Relaxed structures from a DFT study of these cases:
- a Ga vacancy with added 3 H near the interface of amorphous Al2O3 on amorphous InGaZnO4
- a Ga vacancy near the interface of amorphous Al2O3 on amorphous InGaZnO4

They can include metastable forms and reference structures, such as a clean host or a free molecule. Learned potentials proposed many of the starting structures, and made any amorphous part.

A periodic cell (Al52Ga19H3In20O158Zn20, charge +1, net moment 1 μB), relaxed in r2SCAN:
272
Lattice="11 0 0 0 11 0 0 0 25.6374" pbc="T T T"
Ga 8.404 3.714 0.22
O 7.613 9.445 0.215
O 0.287 9.889 0.289
In 2.617 3.943 0.515
Zn 3.561 0.479 0.677
Zn 6.965 0.185 0.773
O 5.811 7.146 0.809
Ga 5.743 5.249 1.121
O 9.024 5.277 1.125
In 10.97 6.109 1.125
In 3.627 7.472 1.111
In 9.427 9.031 1.065
O 5.831 3.179 1.212
O 1.405 7.68 1.176
O 3.885 5.35 1.381
O 3.083 2.158 1.626
O 9.083 2.63 1.589
Zn 10.985 2.88 1.588
O 3.346 9.765 1.623
O 0.414 0.965 1.745
Zn 1.47 9.591 1.883
O 0.947 4.443 2.161
O 5.798 0.231 2.394
O 8.75 10.592 2.444
Ga 5.754 2.065 2.595
O 9.601 7.516 2.582
O 6.416 5.475 2.944
Zn 8.467 5.76 2.958
Ga 10.33 0.3 3.05
O 4.273 7.643 3.146
Ga 2.792 1.964 3.403
Zn 8.762 2.868 3.453
O 0.341 9.711 3.498
In 4.25 9.82 3.53
O 1.014 6.7 3.753
O 7.109 2.043 3.865
O 4.543 2.638 3.914
Ga 1.32 4.858 3.938
Zn 4.96 4.636 3.97
Ga 10.693 7.966 4.011
In 7.341 10.853 4.136
O 2.876 0.317 4.153
O 9.313 4.482 4.304
Zn 2.838 7.087 4.311
In 6.013 7.257 4.336
O 1.609 2.968 4.352
O 10.046 1.451 4.465
O 6.006 9.316 4.488
O 3.182 5.144 4.565
Zn 1.551 10.176 5.016
O 7.878 6.837 5.121
O 2.894 8.806 5.162
Ga 5.66 2.333 5.502
Zn 10.952 2.996 5.548
O 8.718 10.016 5.499
O 6.133 4.139 5.609
O 10.627 8.106 5.827
O 6.465 0.776 5.935
O 0.789 4.846 5.854
In 8.251 4.917 6.034
In 2.681 3.861 6.245
O 4.994 6.8 6.186
In 9.685 0.573 6.437
O 4.064 2.236 6.604
Zn 0.277 6.462 6.724
In 8.609 8.21 6.654
O 0.722 10.717 6.693
O 9.543 2.724 6.957
In 3.763 8.245 6.996
Zn 2.609 0.781 7.122
O 1.365 2.416 7.109
Zn 5.565 5.294 7.271
O 9.42 6.224 7.393
O 4.034 10.306 7.402
O 1.667 7.594 7.641
In 6.219 10.743 7.68
Ga 0.663 9.189 7.769
O 3.861 4.47 7.915
O 6.938 8.733 7.879
O 7.295 4.564 7.959
O 8.348 0.452 8.083
Ga 4.301 2.532 8.52
In 7.999 2.596 8.508
O 9.942 9.014 8.514
O 6.018 1.875 8.635
In 0.237 3.103 8.718
O 3.208 1.073 9.088
Zn 8.686 5.502 9.051
O 4.038 8.238 9.12
O 1.698 9.72 9.278
Ga 3.71 10.124 9.411
O 10.869 1.246 9.614
O 9.45 3.791 9.639
O 5.384 5.995 9.612
O 1.628 4.345 9.656
Ga 3.477 5.002 9.68
Zn 2.057 7.686 9.69
In 6.142 8.102 9.725
O 5.6 10.424 9.787
H 6.001 5.319 9.921
In 9.308 10.952 9.865
Zn 1.564 0.527 10.088
Ga 9.815 7.948 10.081
O 4.298 3.404 10.237
O 8.18 7.017 10.199
O 0.281 6.954 10.377
Zn 6.13 1.167 10.523
O 8.02 1.52 10.554
O 2.914 6.306 10.879
O 9.675 9.444 11.2
O 3.211 9.943 11.419
In 1.03 5.273 11.485
O 2.091 1.557 11.605
Ga 3.554 2.596 11.706
In 9.257 2.78 11.677
O 5.749 8.57 11.742
Zn 4.356 6.952 12.023
Zn 7.846 6.305 12.09
O 5.062 1.488 12.195
O 0.061 3.571 12.26
Zn 4.927 10.299 12.284
O 8.271 4.5 12.37
O 10.136 1.036 12.733
O 3.162 4.078 12.693
Ga 2.217 9.203 12.819
O 5.98 6.359 12.891
Ga 0.935 1.307 12.964
Ga 9.762 9.091 13.022
O 8.322 7.916 13.135
O 0.528 8.348 13.211
O 3.343 7.869 13.405
O 0.608 5.613 13.531
Ga 6.527 8.331 13.496
O 7.793 2.165 13.621
Ga 5.957 2.168 13.685
H 3.195 3.941 13.652
O 1.665 10.732 13.751
O 6.187 10.205 13.864
Al 7.89 4.036 14.037
O 6.019 3.93 14.142
Al 0.161 3.979 14.075
O 1.046 2.441 14.358
Al 5.778 5.712 14.542
Al 0.643 7.054 14.478
O 9.579 10.056 14.555
In 9.359 1.179 14.766
O 9.514 3.661 14.799
O 7.594 5.594 14.965
O 5.742 7.651 15.13
Al 3.674 7.533 15.2
O 5.336 1.461 15.299
O 4.139 5.732 15.268
O 1.991 6.838 15.549
O 10.207 7.31 15.458
O 3.234 9.354 15.476
Al 1.869 10.468 15.483
Al 6.276 10.924 15.493
O 3.094 3.422 15.819
O 0.714 4.299 15.938
Al 2.48 5.129 16.011
Al 8.625 6.584 16.035
Al 9.838 9.019 15.973
O 7.852 0.457 16.132
Al 1.45 2.519 16.126
O 2.24 0.93 16.333
O 8.202 8.335 16.312
O 0.489 9.701 16.345
Al 4.567 2.679 16.396
O 10.581 1.94 16.558
Al 9.883 3.671 16.66
O 5.653 9.81 16.691
H 5.084 4.876 16.887
Al 6.482 8.155 16.869
O 5.619 4.071 17.009
O 9.1 5.253 17.127
Al 4 9.412 17.068
O 8.078 2.979 17.168
O 4.055 7.667 17.231
O 6.882 6.403 17.389
Al 7.324 4.582 17.52
Al 7.923 1.299 17.703
O 2.401 5.327 17.811
O 4.285 1.849 17.887
O 2.805 10.154 18.012
O 1.604 2.616 18.057
Al 1.018 9.601 18.075
Al 2.645 1.01 18.209
Al 2.839 6.971 18.328
O 1.324 7.874 18.412
O 10.437 3.656 18.494
O 6.528 0.666 18.6
Al 10.914 1.839 18.613
O 6.824 8.566 18.639
O 10.216 9.148 18.585
O 0.872 0.241 18.829
O 9.303 0.898 18.763
Al 1.253 4.312 18.784
Al 7.298 6.892 19.124
O 7.547 4.765 19.305
Al 10.733 7.492 19.278
Al 9.429 4.992 19.382
O 9.047 6.825 19.389
Al 5.126 1.604 19.453
O 0.215 5.722 19.625
Al 6.402 10.082 19.564
Al 9.448 10.351 19.653
O 3.552 6.78 19.913
O 4.756 9.389 19.909
O 3.386 1.011 19.957
O 6.041 6.465 20.32
O 0.51 1.965 20.426
O 5.94 2.941 20.427
O 2.128 4.148 20.361
O 7.94 10.071 20.495
Al 1.011 0.234 20.719
Al 6.192 4.733 20.771
Al 4.946 7.836 20.839
O 5.68 0.483 20.89
O 0.216 8.001 20.939
O 2.185 9.857 20.921
Al 3.873 10.57 20.94
O 9.641 4.389 21.04
Al 2.992 5.563 21.039
O 10.457 10.414 21.075
Al 1.476 2.926 21.49
O 4.399 4.713 21.741
Al 0.041 5.504 21.654
Al 6.519 1.812 21.758
O 1.641 6.403 21.878
Al 1.793 8.308 21.852
O 6.231 8.544 21.924
O 3.615 8.065 22.109
Al 7.613 9.512 22.152
O 8.201 2.185 22.318
O 7.167 4.809 22.332
O 1.026 0.539 22.534
O 2.822 2.409 22.545
Al 8.738 3.944 22.454
O 0.63 3.987 22.599
O 9.938 6.138 22.843
O 3.962 10.886 22.786
Al 10.652 10.239 22.877
Al 4.19 3.439 22.97
O 9.136 9.071 22.962
O 5.643 2.436 23.157
O 7.092 10.98 23.178
Al 2.535 0.804 23.321
O 0.87 8.942 23.331
Al 9.353 7.462 23.724
Al 4.213 7.851 23.724
Al 8.391 1.17 23.808
Al 6.654 5.725 23.777
Al 5.395 10.726 23.83
O 5.095 6.392 23.865
O 9.965 0.418 24.177
O 9.354 3.784 24.165
Al 0.145 3.918 24.276
O 7.683 7.104 24.267
O 5.32 9.081 24.462
O 4.101 3.485 24.732
O 2.845 7.961 24.811
O 2.154 0.484 24.972
Al 5.745 2.624 25.063
O 6.749 4.537 25.144
Al 1.082 8.382 25.05
O 7.535 1.891 25.186
O 1.055 5.101 25.201
O 10.323 7.635 25.22
O 5.223 0.789 25.26
O 0.532 2.529 25.295
Al 6.602 8.137 25.258
Al 0.438 0.713 25.497

A periodic cell (Al52Ga19H3In20O158Zn20, charge +6), relaxed in r2SCAN:
272
Lattice="11 0 0 0 11 0 0 0 25.6374" pbc="T T T"
Ga 8.315 3.694 0.324
O 7.555 9.456 0.271
O 0.316 9.912 0.278
Zn 6.934 0.254 0.582
In 2.617 3.911 0.552
O 5.657 7.166 0.634
Zn 3.587 0.427 0.688
In 9.433 9.045 0.964
O 9.036 5.233 1.135
Ga 5.75 5.291 1.059
In 10.975 6.114 1.123
O 5.922 3.197 1.214
In 3.595 7.482 1.157
O 1.419 7.686 1.166
O 3.902 5.305 1.518
O 9.081 2.575 1.638
Zn 10.955 2.917 1.663
O 0.549 1.011 1.789
O 3.33 2.087 1.815
O 3.3 9.84 1.785
Zn 1.437 9.574 1.88
O 0.992 4.451 2.187
O 5.771 0.211 2.298
O 8.898 10.565 2.374
Ga 5.455 2.045 2.517
O 9.64 7.508 2.493
O 6.436 5.618 2.836
Zn 8.441 5.805 2.926
Ga 10.426 0.334 3.031
O 4.344 7.759 3.188
Zn 8.569 2.822 3.442
O 0.378 9.735 3.536
Ga 2.761 1.998 3.567
Zn 4.861 4.763 3.712
In 4.18 9.916 3.669
O 1.077 6.748 3.758
In 7.397 10.852 3.763
O 6.923 1.953 3.851
Ga 1.391 4.91 3.949
Ga 10.7 7.957 3.925
O 4.509 2.738 4.012
O 9.255 4.393 4.318
In 6.064 7.39 4.337
O 9.983 1.435 4.424
O 1.546 3.021 4.437
Zn 2.895 7.145 4.353
O 2.882 0.463 4.613
O 3.19 5.214 4.607
O 5.992 9.591 4.676
O 7.963 6.941 4.975
O 2.912 8.863 5.221
Zn 1.423 10.063 5.16
Zn 10.707 3.232 5.307
Ga 5.836 2.611 5.441
O 6.155 4.441 5.376
O 8.444 10.157 5.568
O 10.587 8.168 5.727
O 0.757 4.912 5.886
In 8.178 5.029 5.984
O 5.113 7.02 6.178
In 9.785 0.593 6.397
O 6.977 1.616 6.447
In 2.66 4.036 6.373
In 8.678 8.172 6.648
Zn 2.937 0.93 6.672
O 4.311 2.596 6.728
Zn 0.286 6.575 6.67
In 6.689 10.572 6.811
O 0.708 10.678 6.847
O 9.765 2.679 6.955
In 3.76 8.294 7.045
Zn 5.474 5.319 7.063
O 4.544 10.472 7.118
O 1.768 2.441 7.391
O 9.371 6.197 7.364
O 1.681 7.678 7.663
O 3.668 5.255 7.803
O 6.992 8.742 7.812
O 7.138 4.472 7.863
Ga 0.685 9.202 8.002
O 8.543 0.35 8.086
In 7.853 2.423 8.312
O 9.911 8.845 8.477
Ga 4.367 2.373 8.575
In 0.159 3.078 8.574
O 5.901 1.433 8.94
Zn 8.499 5.417 8.993
Ga 4.72 10.611 9.006
O 3.333 0.84 9.054
O 4.237 8.696 9.074
H 1.781 6.81 9.326
O 9.36 3.761 9.507
Ga 3.43 5.179 9.602
In 6.246 8.116 9.7
O 1.287 9.675 9.69
Zn 1.602 0.564 9.827
O 10.908 1.383 9.789
O 1.625 4.095 9.895
In 9.405 10.984 9.914
O 4.152 3.465 10.036
Ga 9.647 7.914 10.026
O 7.972 7.012 10.088
O 5.067 6.215 10.153
O 2.256 6.652 10.187
Zn 2.726 8.578 10.258
O 5.928 10.147 10.412
O 8.111 1.534 10.525
Zn 6.296 1.235 10.841
O 10.354 6.561 10.98
Ga 2.683 3.026 11.148
O 9.559 9.388 11.193
In 9.352 2.82 11.526
O 5.396 5.916 11.527
O 2.195 1.337 11.643
In 0.902 5.354 11.566
H 2.968 10.736 11.725
O 3.202 9.776 11.891
Zn 8.589 6.224 11.97
O 5.159 1.158 12.34
O 0.115 3.514 12.286
O 8.256 4.438 12.349
O 2.838 4.485 12.265
O 4.845 6.915 12.322
O 5.797 8.036 12.297
Zn 5.313 10.174 12.313
O 10.149 1.017 12.774
Ga 0.924 1.372 12.996
Ga 9.793 9.059 12.976
O 8.444 7.76 13.186
Ga 2.09 9.337 13.326
O 0.594 8.306 13.368
O 0.397 5.639 13.616
Ga 5.892 2.025 13.747
Zn 3.991 4.418 13.721
O 7.72 2.146 13.79
O 5.817 3.873 13.923
Al 7.802 4.005 13.99
Ga 6.868 8.239 14
Al 0.101 3.971 14.119
O 6.199 9.995 14.114
O 1.641 10.883 14.11
O 1.158 2.544 14.332
H 4.308 9.359 14.407
O 3.487 8.832 14.512
O 9.483 9.976 14.491
Al 0.553 6.991 14.652
In 9.305 1.119 14.771
O 9.467 3.659 14.83
O 7.535 5.578 14.922
O 4.14 5.675 15.286
O 5.716 7.496 15.308
O 5.343 1.401 15.435
O 2.055 6.84 15.521
Al 3.795 7.398 15.567
O 3.171 3.463 15.739
Al 5.903 5.595 15.725
O 10.177 7.29 15.677
Al 6.242 10.883 15.703
Al 1.772 10.651 15.874
O 0.736 4.325 15.971
Al 9.717 9.044 15.985
Al 1.454 2.581 16.105
Al 2.431 5.086 16.089
Al 8.601 6.474 16.108
O 8.059 8.287 16.145
O 7.898 0.225 16.229
O 0.309 9.774 16.377
O 2.394 1.124 16.451
O 10.641 1.876 16.454
Al 4.639 2.743 16.455
Al 9.785 3.505 16.696
O 5.82 4.074 16.704
O 5.468 9.694 16.751
Al 6.482 8.17 16.978
O 8.948 5.078 17.143
O 8.096 2.737 17.229
O 6.785 6.35 17.307
O 2.639 9.867 17.265
O 4.003 7.603 17.363
Al 7.319 4.27 17.639
Al 7.935 1.088 17.797
O 2.501 5.263 17.833
Al 4.147 9.316 17.863
O 4.335 2.087 18.03
O 1.563 2.707 18.065
Al 0.935 9.546 18.076
Al 2.667 1.295 18.281
O 10.318 3.496 18.5
Al 2.75 6.867 18.459
O 6.482 0.49 18.606
O 1.389 7.937 18.577
O 10.206 9.088 18.619
O 9.388 0.776 18.746
Al 10.918 1.787 18.663
Al 1.166 4.354 18.723
O 6.766 8.467 18.706
O 1.033 0.223 18.763
O 0.117 5.751 18.889
Al 7.231 6.747 19.17
O 7.505 4.718 19.331
Al 9.473 5.024 19.253
O 8.961 6.817 19.311
Al 10.701 7.429 19.321
Al 5.192 1.505 19.515
O 4.533 9.331 19.608
Al 9.486 10.287 19.703
Al 6.388 9.934 19.813
O 3.401 0.85 19.872
O 3.477 6.713 20.029
O 5.966 6.354 20.345
O 0.529 1.903 20.416
O 1.896 4.258 20.393
O 6.06 2.778 20.487
O 7.997 10.177 20.524
Al 1.018 0.184 20.732
Al 6.181 4.596 20.829
Al 4.873 7.722 20.802
O 2.09 9.745 20.842
O 5.601 0.325 20.885
O 9.816 4.698 20.963
O 0.141 7.454 21.036
Al 3.788 10.434 20.983
O 10.48 10.383 21.098
Al 2.98 5.455 21.159
O 6.223 8.766 21.435
Al 1.32 2.98 21.517
O 4.418 4.547 21.672
Al 1.69 8.171 21.806
Al 6.65 1.647 21.865
Al 0.095 5.767 21.861
O 3.641 8.276 22.035
O 1.856 6.284 22.233
Al 7.608 9.606 22.157
O 8.319 2.333 22.284
O 7.232 4.845 22.318
Al 8.92 4.187 22.421
O 1.033 0.495 22.537
O 2.725 2.462 22.53
O 0.452 3.954 22.667
O 3.888 10.937 22.764
Al 10.646 10.252 22.895
O 7.006 0.09 23.022
Al 4.173 3.362 22.964
O 9.089 9.075 23.005
O 9.805 5.911 23.118
O 5.639 2.392 23.161
Al 2.502 0.857 23.328
O 0.818 8.883 23.298
O 5.064 6.447 23.572
Al 6.613 5.753 23.714
Al 4.167 7.909 23.667
Al 5.365 10.83 23.742
Al 9.3 7.447 23.757
Al 8.773 1.724 23.897
O 10.061 0.531 24.232
O 7.61 7.155 24.232
O 9.371 3.518 24.262
O 5.386 9.128 24.251
Al 0.157 3.927 24.368
O 4.09 3.48 24.744
O 2.883 8.061 24.838
O 2.198 0.528 24.995
Al 5.75 2.647 25.04
Al 1.098 8.396 25.023
O 6.717 4.594 25.111
O 5.206 0.806 25.239
O 7.533 1.938 25.18
O 1.075 5.145 25.229
O 10.322 7.644 25.213
Al 6.556 8.208 25.208
O 0.672 2.591 25.413
Al 0.504 0.747 25.538

A periodic cell (Al52Ga19H3In20O158Zn20, charge +6), relaxed in r2SCAN:
272
Lattice="11 0 0 0 11 0 0 0 25.6374" pbc="T T T"
Ga 8.315 3.728 0.257
O 7.533 9.517 0.253
O 0.275 9.93 0.284
In 2.613 3.939 0.553
O 5.609 7.207 0.569
Zn 6.928 0.293 0.719
Zn 3.561 0.423 0.672
Ga 5.712 5.334 1.019
In 9.388 9.118 0.986
O 9.025 5.256 1.096
In 10.966 6.132 1.129
In 3.575 7.547 1.142
O 5.832 3.271 1.163
O 1.398 7.712 1.173
O 3.868 5.365 1.502
O 9.107 2.607 1.551
Zn 10.976 2.903 1.648
O 0.502 0.985 1.809
O 3.285 2.099 1.785
O 3.275 9.83 1.769
Zn 1.401 9.619 1.904
O 0.999 4.425 2.21
O 5.706 0.257 2.402
O 9.558 7.523 2.437
O 8.762 10.63 2.435
Ga 5.408 2.107 2.465
O 6.396 5.711 2.788
Zn 8.352 5.892 2.823
Ga 10.342 0.33 3.053
O 4.328 7.807 3.209
Zn 8.601 2.995 3.322
Ga 2.746 1.945 3.538
O 0.285 9.689 3.526
O 6.949 2.17 3.624
In 4.234 9.959 3.64
Zn 4.861 4.826 3.689
O 0.967 6.72 3.72
Ga 10.55 7.91 3.906
In 7.355 0.041 4.034
O 4.467 2.766 3.99
Ga 1.374 4.901 3.966
Zn 2.787 7.203 4.182
O 9.334 4.478 4.307
O 9.964 1.488 4.427
In 6.044 7.465 4.429
O 2.836 0.363 4.509
O 1.602 2.986 4.507
O 3.177 5.278 4.582
O 5.968 9.597 4.746
O 8.028 7.063 4.912
O 6.312 4.459 5.227
Zn 1.24 9.57 5.236
Ga 5.913 2.649 5.287
Zn 10.671 3.249 5.262
O 2.909 8.678 5.452
O 8.64 10.111 5.524
O 10.671 8.143 5.722
O 6.91 1.26 5.924
O 0.792 4.864 5.925
In 8.195 5.18 5.916
In 2.723 3.933 6.275
O 5.334 6.857 6.306
In 9.822 0.568 6.383
Zn 2.603 0.65 6.471
In 8.676 8.307 6.604
O 4.648 3.057 6.74
Zn 0.215 6.496 6.729
O 0.804 10.629 6.837
O 9.973 2.62 7
Zn 5.496 5.01 7.039
In 3.526 7.486 7.079
In 6.484 10.787 7.235
O 4.273 0.002 7.391
O 9.328 6.347 7.388
O 2.229 2.284 7.55
O 3.516 5.394 7.706
O 7.306 4.457 7.785
O 1.486 7.511 7.856
O 7.091 8.923 7.882
O 8.53 0.474 8.056
Ga 0.865 9.231 8.117
Ga 4.296 2.121 8.334
In 7.998 2.529 8.401
In 0.305 2.923 8.603
O 6.1 1.571 8.659
O 10.088 9.043 8.666
O 4.217 8.385 8.874
Zn 8.623 5.408 9.007
Ga 4.01 10.269 9.08
O 2.071 9.761 9.446
Ga 3.236 4.956 9.464
H 1.703 6.729 9.463
O 0.035 1.136 9.617
O 9.403 3.683 9.593
In 6.196 8.06 9.576
O 1.493 4.206 9.682
O 3.634 0.983 9.756
O 4.207 3.42 9.796
In 9.41 10.937 9.87
O 7.957 7.056 10.042
O 5.001 6.144 10.077
Ga 9.637 7.948 10.083
Zn 1.704 0.526 10.173
O 2.217 6.508 10.293
O 5.589 10.058 10.316
Zn 6.252 0.933 10.485
Zn 3.023 8.217 10.499
O 8.086 1.377 10.621
O 10.264 6.508 10.957
Ga 3.662 2.319 11.255
O 9.633 9.409 11.272
In 0.738 5.157 11.398
O 5.383 5.783 11.394
In 9.145 2.75 11.71
O 2.165 1.415 11.795
H 4.149 4.544 11.875
Zn 8.459 6.295 11.943
O 3.298 9.308 12.021
O 5.134 1.373 12.136
O 3.404 4.021 12.239
O 5.795 7.897 12.193
Zn 5.027 10.196 12.239
O 10.938 3.507 12.34
O 4.864 6.8 12.279
O 8.157 4.513 12.36
O 10.137 0.99 12.843
Ga 0.899 1.442 13.068
Ga 9.76 9.106 13.084
O 8.367 7.832 13.197
Ga 2.004 9.427 13.216
O 0.546 8.33 13.326
O 0.732 5.591 13.514
Ga 5.962 2.066 13.649
O 7.793 2.194 13.723
O 5.848 3.877 13.93
Ga 6.717 8.271 13.868
Al 7.759 4.102 14.023
O 6.077 10.063 13.987
Al 0.099 4.042 14.132
Zn 3.928 4.209 14.069
O 1.57 10.92 14.083
O 1.204 2.67 14.332
Al 0.635 6.99 14.529
H 4.106 9.606 14.653
O 9.543 9.939 14.672
In 9.306 1.059 14.818
O 9.443 3.86 14.837
O 3.274 9.155 14.906
O 7.469 5.658 14.952
O 5.298 1.433 15.309
O 5.693 7.606 15.297
O 4.136 5.752 15.356
O 2.057 6.89 15.528
O 10.248 7.213 15.562
Al 3.765 7.494 15.62
Al 6.184 10.912 15.619
O 3.182 3.51 15.78
Al 5.875 5.69 15.826
Al 2.001 10.524 15.802
O 0.727 4.372 16.012
Al 8.68 6.472 16.025
Al 1.397 2.576 16.113
Al 2.396 5.154 16.139
Al 9.893 8.95 16.14
O 7.795 0.312 16.184
O 2.348 1.115 16.345
O 8.205 8.225 16.307
O 10.578 1.935 16.372
O 0.571 9.617 16.359
Al 4.653 2.73 16.46
Al 9.743 3.556 16.691
O 5.799 4.087 16.71
O 5.51 9.73 16.737
Al 6.576 8.23 16.988
O 8.067 2.775 17.231
O 8.892 5.131 17.162
O 6.635 6.398 17.371
O 3.94 7.698 17.399
O 2.776 10.144 17.55
Al 7.285 4.3 17.662
Al 7.88 1.117 17.786
O 2.504 5.302 17.873
Al 4.254 9.361 17.944
O 4.322 1.988 17.977
O 1.551 2.668 18.045
Al 1.016 9.591 18.109
Al 2.654 1.136 18.205
O 10.301 3.518 18.485
Al 2.756 6.908 18.511
O 10.186 9.109 18.468
O 6.464 0.503 18.639
O 1.39 7.97 18.609
O 9.358 0.795 18.699
Al 10.895 1.819 18.703
Al 1.154 4.355 18.708
O 6.76 8.525 18.726
O 0.947 0.253 18.783
O 0.095 5.768 18.854
Al 7.205 6.789 19.18
O 7.49 4.747 19.345
Al 9.451 5.06 19.261
O 8.943 6.856 19.327
Al 10.69 7.445 19.296
Al 5.141 1.508 19.529
Al 9.481 10.295 19.644
O 4.568 9.349 19.684
O 3.372 0.86 19.89
Al 6.395 9.968 19.866
O 3.485 6.75 20.074
O 0.482 1.938 20.441
O 1.878 4.288 20.384
O 5.964 6.389 20.372
O 6.016 2.81 20.466
O 8.018 10.205 20.529
Al 1 0.215 20.729
Al 6.159 4.624 20.831
O 2.058 9.765 20.816
O 5.603 0.36 20.918
Al 4.889 7.747 20.877
O 9.81 4.716 20.963
O 0.126 7.476 21.012
Al 3.757 10.434 21.017
O 10.476 10.37 21.05
Al 2.963 5.479 21.173
Al 1.302 3.019 21.514
O 6.252 8.795 21.479
O 4.395 4.556 21.673
Al 6.631 1.682 21.842
Al 1.668 8.202 21.799
Al 0.077 5.8 21.869
O 3.624 8.378 22.041
O 1.843 6.328 22.232
Al 7.63 9.649 22.173
O 8.289 2.362 22.26
O 7.211 4.867 22.313
Al 8.896 4.208 22.418
O 1.008 0.496 22.529
O 2.69 2.471 22.525
O 0.465 4.008 22.67
O 3.879 10.982 22.785
Al 4.145 3.361 22.949
Al 10.627 10.261 22.873
O 7.042 0.142 23.045
O 9.098 9.101 23.006
O 9.779 5.947 23.112
O 5.605 2.38 23.155
Al 2.469 0.871 23.332
O 0.796 8.899 23.293
O 5.056 6.537 23.456
Al 6.588 5.814 23.684
Al 4.147 7.985 23.669
Al 9.287 7.477 23.773
Al 5.375 10.904 23.756
Al 8.704 1.699 23.871
O 10.028 0.542 24.212
O 9.358 3.528 24.22
O 7.587 7.209 24.22
O 5.363 9.196 24.255
Al 0.143 3.925 24.365
O 4.062 3.512 24.718
O 2.85 8.093 24.828
O 2.161 0.518 24.993
Al 5.722 2.675 25.032
Al 1.062 8.422 25.028
O 6.697 4.655 25.078
O 7.5 1.986 25.18
O 1.048 5.142 25.246
O 10.296 7.675 25.23
Al 6.539 8.271 25.193
O 5.204 0.838 25.281
O 0.659 2.584 25.397
Al 0.465 0.751 25.532
